Computed values

When AgV$_{2}$P$_{3}$O$_{11}$ [C2/c] is calculated with r2SCAN+U, the C44 is 82.8 GPa, the C55 is 54.5 GPa, the C66 is 36.9 GPa, the C15 is -3.3 GPa, the C25 is -11.1 GPa and the C35 is -16.9 GPa.
When Sn$_{3}$In$_{4}$O$_{12}$ [P$\bar{1}$] is calculated with r²SCAN, the C11 is 272 GPa, the C12 is 154 GPa, the C13 is 144 GPa, the C22 is 248 GPa, the C23 is 134 GPa and the C33 is 255 GPa.
When KAuN$_{4}$O$_{12}$ [P2$_{1}$/c] is calculated with r²SCAN, the C11 is 20.5 GPa, the C12 is 11.7 GPa, the C13 is 6.0 GPa, the C22 is 17.0 GPa, the C23 is 7.5 GPa and the C33 is 16.0 GPa.
When Bi$_{3}$AgSe$_{5}$ [C2/m] is calculated with r2SCAN+rVV10, the C44 is 10.2 GPa, the C55 is 22.6 GPa, the C66 is 26.2 GPa, the C15 is 3.9 GPa, the C25 is 1.4 GPa and the C35 is 12.1 GPa.
When Ag$_{3}$Er$_{2}$CsTe$_{5}$ [Cmcm] is calculated with r2SCAN+rVV10, the C44 is 20.1 GPa, the C55 is 18.5 GPa and the C66 is 18.2 GPa.
When VCa$_{2}$O$_{4}$ [Pbam] is calculated with r2SCAN+U, the C44 is 102 GPa, the C55 is 62.0 GPa and the C66 is 92.2 GPa.
When Cu3Al [Pmmm] is calculated with r²SCAN, the C44 is 108 GPa, the C55 is 66.4 GPa and the C66 is 114 GPa.
We ran r2SCAN+rVV10 on BiSb$_{5}$ [Cc] and found that its C11 is 94.2 GPa, its C12 is 27.7 GPa, its C13 is 22.5 GPa, its C22 is 92.8 GPa, its C23 is 23.3 GPa and its C33 is 37.2 GPa.
We ran r²SCAN on RhFeMnGe [Pmn2$_{1}$] and found that its C44 is 98.1 GPa, its C55 is 105 GPa and its C66 is 41.6 GPa.
When Co$_{2}$Dy$_{5}$B$_{6}$ [R$\bar{3}$m] is calculated with r²SCAN, the C11 is 267 GPa, the C12 is 41.4 GPa, the C13 is 52.3 GPa, the C33 is 152 GPa, the C44 is 57.4 GPa and the C14 is 0.7 GPa.
When Tl$_{5}$Dy$_{3}$ [Cmcm] is calculated with r²SCAN, the C11 is 95.7 GPa, the C12 is 55.7 GPa, the C13 is 43.6 GPa, the C22 is 93.5 GPa, the C23 is 37.4 GPa and the C33 is 99.0 GPa.
We ran r²SCAN on Pd6SnSbTe [I4mm] and found that its C11 is 155 GPa, its C12 is 93.8 GPa, its C13 is 91.2 GPa, its C33 is 156 GPa, its C44 is 37.3 GPa and its C66 is 56.0 GPa.
We ran r²SCAN on W$_{2}$LuLiO$_{8}$ [P2/c] and found that its C11 is 212 GPa, its C12 is 66.7 GPa, its C13 is 81.5 GPa, its C22 is 134 GPa, its C23 is 69.9 GPa and its C33 is 192 GPa.
We ran r²SCAN on Mg$_{2}$Ba$_{2}$As$_{2}$O [C2/m] and found that its C11 is 125 GPa, its C12 is 19.8 GPa, its C13 is 31.2 GPa, its C22 is 106 GPa, its C23 is 33.4 GPa and its C33 is 72.7 GPa.
We ran r²SCAN on In$_{4}$Mg$_{2}$Ca$_{3}$ [C2/m] and found that its C11 is 65.3 GPa, its C12 is 23.9 GPa, its C13 is 21.2 GPa, its C22 is 94.0 GPa, its C23 is 17.6 GPa and its C33 is 76.1 GPa.
When In$_{3}$AgBa$_{4}$ [P4/mmm] is calculated with r²SCAN, the C11 is 37.1 GPa, the C12 is 16.7 GPa, the C13 is 16.8 GPa, the C33 is 33.4 GPa, the C44 is 17.0 GPa and the C66 is 22.0 GPa.
We ran r²SCAN on V$_{4}$Si$_{2}$C [Pbam] and found that its C11 is 410 GPa, its C12 is 134 GPa, its C13 is 151 GPa, its C22 is 376 GPa, its C23 is 121 GPa and its C33 is 290 GPa.
When BaSrIn6 [P-6m2] is calculated with r²SCAN, the C11 is 32.5 GPa, the C12 is 28.0 GPa, the C13 is 26.7 GPa, the C33 is 60.8 GPa and the C44 is 15.2 GPa.
We ran r²SCAN on Mn$_{2}$Lu [Cmcm] and found that its C44 is 47.7 GPa, its C55 is 50.3 GPa and its C66 is 49.9 GPa.
When NiLuO$_{3}$ [P2$_{1}$/c] is calculated with r2SCAN+U, the C46 is 0.4 GPa.
We ran r²SCAN on ZnCu$_{3}$Sc$_{2}$ [P6$_{3}$/mmc] and found that its C11 is 181 GPa, its C12 is 72.4 GPa, its C13 is 72.1 GPa, its C33 is 198 GPa and its C44 is 38.7 GPa.
We ran r²SCAN on Ti3Zn3O [Fd-3m] and found that its C11 is 279 GPa, its C12 is 83.0 GPa and its C44 is 94.0 GPa.
We ran r²SCAN on Fe2Ge3 [Pcca] and found that its C11 is 201 GPa, its C12 is 69.2 GPa, its C13 is 56.5 GPa, its C22 is 212 GPa, its C23 is 57.3 GPa and its C33 is 197 GPa.
We ran r²SCAN on Ga$_{3}$Zn$_{4}$AuY$_{2}$ [P$\bar{4}$m2] and found that its C11 is 144 GPa, its C12 is 48.0 GPa, its C13 is 76.0 GPa, its C33 is 144 GPa, its C44 is 44.2 GPa and its C66 is 41.6 GPa.